Calculations on a neutral As vacancy (5-fold site) in La2Ir4InAs3 in P-4m2 (30-atom cell) with DFT-r2SCAN yield a DOS near E<sub>F</sub> (about ±0.4 eV) of 0.405 states/eV per atom.
With DFT-r2SCAN, we obtain for WN2 in Fd-3m a lattice parameter a of 8.504 angstrom.
Calculations on B substituting for C in HfRu3C in Pm-3m (1 in 8) with DFT-r2SCAN yield a ΔE<sub>sub</sub> of -0.81 eV.
Calculations on TiRuCoAl in F-43m with MVS (remark: doubtful) yield a DOS near E<sub>F</sub> (about ±0.2 eV) of 0.089 states/eV per atom.